DFT results

When atomic Ir adsorbed on Ir(111) precovered with 9.7 O per nm² (1.03 nm² cell) is calculated with rev-vdW-DF2 (remark: this method missed its lab check on clean surfaces; the layer rearranges into a higher form than its reference, and a lower one may exist; the search may have missed a lower arrangement of the layer), the formation energy (against Ir(s)) is 1.09 eV and the change in adsorption energy from the clean surface (positive if weaker) is -0.74 eV.
When Rh(PF3)4 adsorbed on Si-terminated MnP-type RhSi(011) (axes b < a < c) is calculated with r²SCAN+rVV10//rev-vdW-DF2 (remark: the same calculation in rev-vdW-DF2 missed its lab check; some starts fell apart, so it may be short-lived), the formation energy (against Rh(s), HF(g), PH3(g) and H2(g)) is -9.94 eV.
We ran rev-vdW-DF2 on SiClOC(CH3)(CHC(CH3)(O)) adsorbed on Si-terminated CoSi2(111) (remark: this method missed its lab check) and found that its formation energy (against CH4(g), H2O(g), SiH4(g), HCl(g) and H2(g)) is 2.39 eV.
When N on O's site in amorphous In-Ga-Zn oxide (In:Ga:Zn = 1:3:2) (at an O site originally bonded to Ga at 1.82 Å, Ga at 1.83 Å, Zn at 1.99 Å, Fermi level at the conduction band minimum, against ½N2 and ½O2) is calculated with HSE (remark: a learned potential made the glass; not checked against measurements, and a related check on crystals missed; one site in one model), the formation energy (charge +1) is 5.97 eV and the formation energy (charge -1) is 3.51 eV.
We ran rev-vdW-DF2 on H_ad on Mo(321) (remark: this method missed its lab check) and found that its formation energy (against H2(g)) is -0.77 eV.
When CHCHCHCCHCHC adsorbed on Rh(211) is calculated with r²SCAN+rVV10//rev-vdW-DF2 (remark: the same calculation in rev-vdW-DF2 missed its lab check; the slab's lower magnetic state isn't used), the formation energy (against CH4(g) and H2(g)) is 6.44 eV.
We ran HSE on N_O in low-density a-InGaZnO4 (5.24 g/cm³) (site: O, original coordination: 2 Ga (1.86, 1.88 Å) + 1 Zn (2.04 Å), Fermi level: CBM, reference states: ½N2 and ½O2) (remark: a learned potential made the glass; not checked against measurements, and a related check on crystals missed; one site in one model) and found that its formation energy (charge +1) is 5.65 eV and its formation energy (charge -1) is 3.64 eV.
We ran r²SCAN on a single N-for-O substitution in an amorphous oxide with cation composition In:Ga:Zn = 3:1:1 (Fermi level at the conduction band edge, reference states ½N2 and ½O2, oxygen site with original nearest neighbors Ga (2.00 Å) and In (2.19, 2.32, 2.34 Å)) (remark: a learned potential made the glass; not checked against measurements, and a related check on crystals missed; a single hole may be bound too weakly; one site in one model) and found that its formation energy (charge 0) is 4.94 eV.